| Crystal | Case | Functional | Remark | Result |
|---|---|---|---|---|
| amorphous In-Ga-Zn-O (In:Ga:Zn = 1:4:1) | O atom (bonded to 3 Ga; 2.74 Å from the defect) at an O vacancy (charge +2; the missing O was bonded to 2 Ga and 2 Zn; nearest metals Ga at 2.0 Å, Zn at 2.4 Å, Ga at 2.8 Å, Zn at 2.9 Å and Zn at 3.3 Å) | HSE06 on r2SCAN geometries | such values missed their lab check; a learned potential made the glass | quadrupole coupling C_Q of ¹⁷O 6.35 MHz |
| single Sn impurity in organosilicate low-k glass (SiCOH) with one methyl group for each three Si | +1 charge state, Fermi level at the middle of the gap, averaged over supercells using the most stable site in each | HSE06 on r2SCAN geometries | not checked against measurements; the glass is a bond-switching model | solution energy (against a free Sn atom) -0.70 eV |
| cleavage of the Si–N bond by aqueous F⁻ in the SiF₃-NHCH₃ cluster model of SiCN | extra explicit waters: 3, etchant: 1 M, mechanism: associative | ωB97M-V/SMD//B3LYP-D4 | this method missed its lab check | electronic energy of the reactant complex relative to the separated reactants -31.0 kJ/mol; electronic energy of the first intermediate relative to the separated reactants (adduct) -98.5 kJ/mol; electronic energy of the second transition state relative to the separated reactants (Si-O forms) -68.0 kJ/mol; electronic energy of the second intermediate relative to the separated reactants (adduct) -71.7 kJ/mol; electronic energy of the third transition state relative to the separated reactants (3 H transfers) -67.2 kJ/mol; electronic energy of the third intermediate relative to the separated reactants (adduct) -170.7 kJ/mol |
| a-SiO_x with x = 1.5 (simulation cell: Si₄₄O₆₆) | reaction Si-Si + HCl → Si-Cl + H-Si of one molecule with one Si-Si bond, breaking one 2.3 Å bond picked to give a low-energy transition state, where the target Si bonds to 2 O and 2 Si and the outgoing Si to 3 O and 1 Si, making angles of 107°, 108° and 116° with the bond being broken | rev-vdW-DF2 on r2SCAN+rVV10 geometries | not checked against measurements; the glass is a bond-switching model | energy of the molecule beside the bond before it reacts (relative to the free gas and the empty glass) -0.36 eV |